V_O filled by one H in amorphous Ga-Zn-O, Ga:Zn = 5:1, charge +1, with H bonded to Ga at 1.58 Å, Ga at 1.76 Å, and 2.29 Å from the nearest O by r²SCAN (remark: a learned potential made the glass; this method's wavenumbers just missed their lab check) => maximum harmonic vibrational wavenumber of H 2055 cm-1, H Bader charge -0.48 e
one H atom captured by and sitting in an O vacancy of amorphous InGaZnO₄, charge +1, with H bonded to Zn at 1.80 Å, Zn at 1.88 Å, In at 2.06 Å, and 2.61 Å from the nearest O by r²SCAN (remark: a learned potential made the glass; this method's wavenumbers just missed their lab check) => maximum harmonic vibrational wavenumber of H 1143 cm-1, H Bader charge -0.48 e
interstitial H in amorphous In-Ga-Zn-O with an In:Ga:Zn atomic ratio of 4:1:1, charge -1, with H bonded to In at 1.81 Å, In at 2.02 Å, In at 2.41 Å, and 2.42 Å from the nearest O by r²SCAN (remark: a learned potential made the glass; this method's wavenumbers just missed their lab check) => maximum harmonic vibrational wavenumber of H 1631 cm-1, H Bader charge -0.45 e
V_O filled by one H in amorphous In-Zn-O, In:Zn = 2:1, charge +1, with H bonded to Zn at 1.76 Å, In at 1.84 Å, and 2.59 Å from the nearest O by r²SCAN (remark: a learned potential made the glass; this method's wavenumbers just missed their lab check) => maximum harmonic vibrational wavenumber of H 1496 cm-1, H Bader charge -0.42 e
interstitial H in amorphous In-Ga-Zn oxide (In:Ga:Zn = 5:1:6), charge -1, with H bonded to In at 1.89 Å, In at 2.00 Å, In at 2.18 Å, and 2.51 Å from the nearest O by r²SCAN (remark: a learned potential made the glass; this method's wavenumbers just missed their lab check) => maximum harmonic vibrational wavenumber of H 1500 cm-1, H Bader charge -0.50 e
hydrogen-occupied oxygen vacancy (one H) in a-In-Ga-Zn-O, metal atomic ratio In:Ga:Zn = 5:1:3, charge -1, with H bonded to Zn at 1.62 Å, In at 2.09 Å, and 2.58 Å from the nearest O by r²SCAN (remark: a learned potential made the glass; this method's wavenumbers just missed their lab check) => maximum harmonic vibrational wavenumber of H 1579 cm-1, H Bader charge -0.49 e
interstitial H in amorphous Ga-Zn-O with an Ga/Zn atomic ratio of 1/1, charge -1, with H bonded to Zn at 1.57 Å, Zn at 1.99 Å, and 2.58 Å from the nearest O by r²SCAN (remark: a learned potential made the glass; this method's wavenumbers just missed their lab check) => maximum harmonic vibrational wavenumber of H 1699 cm-1, H Bader charge -0.38 e
an O vacancy holding one H in amorphous In-Ga-Zn oxide (In:Ga:Zn = 1:3:6), charge +1, with H bonded to Ga at 1.62 Å, Zn at 1.77 Å, and 2.66 Å from the nearest O by r²SCAN (remark: a learned potential made the glass; this method's wavenumbers just missed their lab check) => maximum harmonic vibrational wavenumber of H 1748 cm-1, H Bader charge -0.45 e
V_O filled by one H in amorphous In-Ga-O, In:Ga = 3:1, charge -1, with H bonded to Ga at 1.65 Å, In at 1.93 Å, and 2.46 Å from the nearest O by r²SCAN (remark: a learned potential made the glass; this method's wavenumbers just missed their lab check) => maximum harmonic vibrational wavenumber of H 1674 cm-1, H Bader charge -0.43 e
interstitial H in amorphous In-Ga-Zn-O with an In:Ga:Zn atomic ratio of 3:1:2, charge -1, with H bonded to Zn at 1.62 Å, In at 1.93 Å, and 2.66 Å from the nearest O by r²SCAN (remark: a learned potential made the glass; this method's wavenumbers just missed their lab check) => maximum harmonic vibrational wavenumber of H 1593 cm-1, H Bader charge -0.44 e
hydrogen-occupied oxygen vacancy (one H) in a-In-Ga-Zn-O, metal atomic ratio In:Ga:Zn = 1:3:2, charge -1, with H bonded to Zn at 1.58 Å, Ga at 1.83 Å, and 2.31 Å from the nearest O by r²SCAN (remark: a learned potential made the glass; this method's wavenumbers just missed their lab check) => maximum harmonic vibrational wavenumber of H 1806 cm-1, H Bader charge -0.43 e
interstitial H in amorphous In-Ga oxide (In:Ga = 2:1), charge -1, with H bonded to In at 1.75 Å, and 2.52 Å from the nearest O by r²SCAN (remark: a learned potential made the glass; this method's wavenumbers just missed their lab check) => maximum harmonic vibrational wavenumber of H 1685 cm-1, H Bader charge -0.40 e